hybrid DFT (HSE06) predicts that triclinic Na2V(SO4)F3 in P-1 has a maximum absolute site-projected moment within V spheres of 1.52 μB.
DFT (r2SCAN) predicts that YCoNiSi2 in I-4m2 has a magnetization of 0.21 T and a spin polarisation at the Fermi level of 13 %.